Calculated properties

Crystal, Case, Method, Remark, NQCC C_Q for ¹⁷O [MHz]
In-Ga-O in the amorphous phase (In:Ga at. ratio 1:2), "O atom (bonded to 1 In and 3 Ga; 3.97 Å from the defect) at interstitial H (charge +1; as a hydroxyl; nearest metals Ga at 2.3 Å, Ga at 2.4 Å, In at 2.5 Å, Ga at 3.0 Å and In at 3.0 Å)", LAK on r2SCAN geometries, such values missed their lab check; a learned potential made the glass, -1.29